First-principles data

Within r2SCAN+SOC, As substituting for Te (site 3 of 3) in a sheet of HfZr2Se3Te3 (1 in 9) is found to have an E_vac − E_F of 5.44 eV.
Rb2InBiBr6 (R3) was studied in SOGGA11-X, where its calculated VBM–CBM gap equals 3.78 eV.
Within PET-OMat-S (machine-learned potential), antiperovskite Cr3NAs is found to have an elastic stiffness coefficient c44 of 71.21 GPa, a Poisson's ratio from the Hill-averaged bulk and shear moduli of 0.304, a speed of sound (longitudinal, polycrystalline) of 6.399 km s⁻¹, a polycrystalline transverse sound velocity of 3.393 km s⁻¹ and a θ_D from elastic constants of 503.8 K.
A Pb substitutional on Mo (PbMo) (site 1 of 4) in TaMo3 (P4/mmm) (on 1 of 24 sublattice sites) was studied in r²SCAN, where its DOS within ~0.4 eV of E_F equals 0.529 states/eV per atom.
A Hg substitutional on Al (HgAl) in SrGaAlS4 (P4/nbm) (on 1 of 4 sublattice sites) was studied in r²SCAN, where its net spin magnetisation per cell equals 1 μ_B and its maximum local spin moment equals 0.137 μ_B.
Within HSE, a (010)-oriented Cd2HgTe3 surface (Pmn21) (13.8 Å thick) is found to have a conduction band minimum below the vacuum level of 3.92 eV.
Ta10W8CoRu (I4/mmm) was studied in GGA-PBEsol, where its bulk elastic modulus equals 263 GPa.
Within HSE, Rb5AuO2Te (P4/mmm) is found to have a calculated VBM–CBM gap of 2.35 eV.
AgGa2AsTe2 (I-4m2) was studied in GGA-PBEsol (remark: doubtful: it relaxed to a cell whose proportions differ from the given one's by over 8%), where its elastic stiffness coefficient c44 equals 26.44 GPa, its Poisson's ratio from the Hill-averaged bulk and shear moduli equals 0.330, its speed of sound (longitudinal, polycrystalline) equals 3.794 km s⁻¹, its polycrystalline transverse sound velocity equals 1.911 km s⁻¹ and its θ_D from elastic constants equals 211.4 K.
Within HSE, SrCuZnGe2 (P4/nmm) is found to have a calculated VBM–CBM gap of 0.00 eV.
A Zr substitutional on Hf (ZrHf) in HfCuSn (P4/nmm) (on 1 of 8 sublattice sites) was studied in vdW-DF3-opt2 (remark: doubtful: it includes the strain energy of another functional's geometry), where its substitution energy equals -0.43 eV.
BaLaNiO4 (Cmcm) was studied in PBEsol+DMFT, where its maximum long-time d-shell magnetic moment in the paramagnetic phase equals 0.558 μ_B, its maximum equal-time d-shell moment equals 1.360 μ_B and its quasiparticle mass renormalisation equals 2.456.